Computed values

Crystal  System  Theory  Remark  Defect level (+1/0) above E_V of 4H-SiC [eV]
O vacancy with added 2 F near the interface of SiO2 on 4H-SiC(11-20)  0.6 Å into the amorphous SiO2 from interface 1  HSE06 hybrid DFT  one site in one model; one charge is only metastable; includes a wider rearrangement of the stack; its rebonding leaves an atom further out short of a bond; this method missed its lab check  -0.76